Simulation summary

AlNaFr2Cl6(110) surface (space group Fm-3m), d_slab = 14.6 Å / DFT-HSE06 / calculated minimum direct band gap 4.998 eV
Al2Nb3C (space group P4132), Ca on the Nb site (Ca_Nb), site fraction 1/12 / DFT-HSE06 (remark: doubtful: it includes the strain energy of another functional's geometry) / substitutional energy 3.19 eV